HSE06 on r2SCAN+rVV10 geometries gives a CaTiO3-based perovskite alloy with 4 Na on the Ca sublattice and 4 Nb on the Ti sublattice per 8 formula units (single SQS, zero stress, space group P1) (remark: not checked against measurements) a calculated band gap Eg of 3.74 eV.

r²SCAN gives (Mg, Hf) co-doped layered hexagonal Al0.75Sc0.25N with 2.08% Mg and 2.08% Hf on the cation sites, layers held flat (stress-free, Al34Sc12HfMgN48 SQS supercell, one configuration) (remark: the same calculation in HSE06 missed its lab check) a calculated band gap Eg (counting any defect levels) of 2.24 eV.

r²SCAN predicts that zincblende ZnO with 16.7% Mn cation substitution (stress-free, Zn40Mn8O48 SQS supercell, one configuration) (remark: the same calculation in HSE06 missed its lab check; an electronic state is unsure; a structure has almost no gap, so the k-mesh may be too coarse) has a calculated band gap Eg (counting any defect levels) of 0.00 eV.

PBEsol gives orthorhombic antipolar Hf0.5Zr0.5O2 (space group No. 61, Pbca) containing strontium on 6.25% of its cation sites and charge-balancing oxygen vacancies on 3.12% of its O sites (film constrained in plane to the (111) net of the polar phase, biaxially strained by -2%, own lowest-energy orientation, alloy modeled by one Hf15Zr15Sr2O62 SQS) (remark: not checked against measurements) a calculated band gap Eg (counting any defect levels) of 3.94 eV.

HSE06 on r2SCAN+rVV10 geometries predicts that wz-GaN alloyed with As at an anion fraction of 2.08% (stress-free Ga48N47As supercell, lowest-barrier unconstrained polarization reversal pathway found in 48 f.u.) has a calculated band gap Eg (at the transition state) of 2.75 eV.

optB86b-vdW predicts that 2L CdBr2 with parallel AbC BcA stacking (bottom-up stacking notation, uppercase anions) (remark: not checked against measurements) has a calculated band gap Eg of 2.96 eV.

HSE06 on r2SCAN+rVV10 geometries gives polar Pca2₁ Hf0.5Zr0.5O2 containing Lu on 6.25% of cation sites together with compensating O-site vacancies on 1.56% of O sites (biaxially strained (0%) (001) film, single Hf15Zr15Lu2O63 SQS, coherent polarization reversal through the tetragonal structure) a calculated band gap Eg (at the transition state) of 5.42 eV.

DD-PBE0 on r2SCAN+rVV10 geometries gives rock-salt SrO with 2 Mg for Sr in 16 formula units (one quasi-random cell, stress-free, space group Cm) (remark: not checked against measurements) a calculated band gap Eg of 5.79 eV.

HSE06 on r2SCAN+rVV10 geometries gives monoclinic (P21/c) HfO2 with Lu on 6.25% of the cation sites and compensating vacancies on 1.56% of the O sites (clamped to the polar phase's (001) plane at +2% biaxial strain, in its own lowest orientation, one quasi-random Hf30Lu2O63 cell) (remark: not checked against measurements) a calculated band gap Eg (counting any defect levels) of 5.13 eV.

HSE06 on r2SCAN+rVV10 geometries predicts that a single PtSe2 sheet on a polar monolayer Al2Se3 substrate of the α-In2Se3 structure type (1×1 PtSe2 on the tetrahedral side of a 1×1 polar layer strained to match, P toward PtSe2) (remark: not checked against measurements) has a calculated band gap Eg of 0.94 eV.